DFT results

Crystal & Space group & Case & Functional & Cell length a [Å] & Lattice constant b [Å] & c-axis lattice parameter [Å] & Mass density [g/cm^3] & Average distance from each atom to its closest neighbor [Å] & Shortest center-to-vertex distance in the Se coordination polyhedron [Å] \\
\hline
Ag$_{2}$HgGeSe$_{2}$Te$_{2}$ & Fmm2, orthorhombic & +3% strain applied along the [100] axis & r²SCAN & 8.900 & 8.870 & 12.03 & 6.312 & 2.561 & 2.398 \\